W₄Zn₃CdO₁₆ (No. 3) (+2% (100) biaxial strain, out-of-plane dimension fixed) was studied in r²SCAN (remark: doubtful: two programs disagree under PBEsol), where its maximum distance from O to its first-shell neighbors equals 2.218 Å. La₂SeO₅ (No. 39) (under 8 GPa pressure) was studied in r²SCAN, where its maximum distance from O to its first-shell neighbors equals 2.345 Å and its volume strain εV equals -9.631 %. NbOCl₂Br (No. 12) (under 2 GPa pressure) was studied in r2SCAN+D3(BJ), where its maximum distance from O to its first-shell neighbors equals 1.904 Å and its volume strain εV equals -8.673 %. Sn₂O₃ (No. 12) (-1% (001) biaxial strain) was studied in r2SCAN+D3(BJ), where its maximum distance from O to its first-shell neighbors equals 2.132 Å and its relative change in the (001) interplanar spacing equals 0.319 %. Pt₂PbSrBa₂O₆ (No. 8) (+0.8% (010) biaxial strain) was studied in HSE06, where its maximum distance from O to its first-shell neighbors equals 2.069 Å and its relative change in the (010) interplanar spacing equals -0.341 %. HOF (No. 19) (under 2 GPa pressure) was studied in HSE06+D3, where its maximum distance from O to its first-shell neighbors equals 0.993 Å and its volume strain εV equals -11.89 %. Within r2SCAN+D3(BJ), Al₂AgCuC₂O₂Cl₈ (No. 1) (uniaxial strain ∥ [010]: -0.75%) is found to have a maximum distance from O to its first-shell neighbors of 1.131 Å and a mean ε_trans of 0.209 %. Within HSE06, WO3 (Pbcm) (-1.5% uniaxial strain along [100]) is found to have a maximum distance from O to its first-shell neighbors of 1.886 Å. Within r²SCAN, Ta₆O (No. 12) (under 20 GPa pressure) is found to have a maximum distance from O to its first-shell neighbors of 2.201 Å and a volume strain εV of -7.253 %. Within r²SCAN, fergusonite NbLaO₄ (No. 15) (-1% (010) biaxial strain) is found to have a maximum distance from O to its first-shell neighbors of 1.904 Å and a relative change in the (010) interplanar spacing of 0.855 %. LiC₂O₂ (No. 12) (+1% (010) biaxial strain) was studied in HSE06, where its maximum distance from O to its first-shell neighbors equals 1.249 Å and its relative change in the (010) interplanar spacing equals -0.521 %. Bi4O7 (P-1) (+2% biaxial strain in the (001) plane) was studied in r²SCAN, where its maximum distance from O to its first-shell neighbors equals 2.656 Å. Within PBEsol, PdSeO₄ (No. 15) (uniaxial strain ∥ [100]: +2.4%) is found to have a maximum distance from O to its first-shell neighbors of 1.684 Å and a mean ε_trans of -1.437 %. Al₂BaO₄ (No. 40) (-1% (001) biaxial strain) was studied in r²SCAN, where its maximum distance from O to its first-shell neighbors equals 1.755 Å and its relative change in the (001) interplanar spacing equals 0.832 %. Within HSE06, orthorhombic tridymite (SiO2) (C2221) (-2% uniaxial strain along [001]) is found to have a maximum distance from O to its first-shell neighbors of 1.611 Å. Within r²SCAN, brownmillerite In₂Sr₂O₅ (uniaxial strain ∥ [100]: +0.8%) is found to have a maximum distance from O to its first-shell neighbors of 2.664 Å and a mean ε_trans of -0.269 %. Within HSE06, wolframite-type MoNiO₄ (uniaxial strain ∥ [100]: -2.4%) (remark: not the ground state) is found to have a maximum distance from O to its first-shell neighbors of 2.153 Å and a mean ε_trans of 0.745 %. HfSnO4 (Cmmm) (-0.75% biaxial strain in the (100) plane) was studied in r²SCAN (remark: doubtful: two programs disagree under PBEsol), where its maximum distance from O to its first-shell neighbors equals 2.069 Å. thortveitite-type Y₂Si₂O₇ (+1.5% (100) biaxial strain) was studied in r²SCAN, where its maximum distance from O to its first-shell neighbors equals 1.639 Å and its relative change in the (100) interplanar spacing equals -1.245 %. Ta₂O₅ (No. 59) (uniaxial strain ∥ [010]: -3%) was studied in r²SCAN, where its maximum distance from O to its first-shell neighbors equals 2.145 Å and its mean ε_trans equals 1.060 %. Ba₄P₂O (No. 64) (-1% (001) biaxial strain) was studied in r²SCAN, where its maximum distance from O to its first-shell neighbors equals 2.945 Å and its relative change in the (001) interplanar spacing equals 0.979 %. Within HSE06, M-TaYO₄ (No. 15) (under 3 GPa pressure) is found to have a maximum distance from O to its first-shell neighbors of 1.939 Å and a volume strain εV of -1.771 %. perovskite LuLaO₃ (uniaxial strain ∥ [100]: -2%) was studied in r²SCAN, where its maximum distance from O to its first-shell neighbors equals 2.520 Å and its mean ε_trans equals 0.644 %. Within HSE06, In₂O₃ (No. 60) (-1.5% (010) biaxial strain) is found to have a maximum distance from O to its first-shell neighbors of 2.264 Å and a relative change in the (010) interplanar spacing of 1.300 %.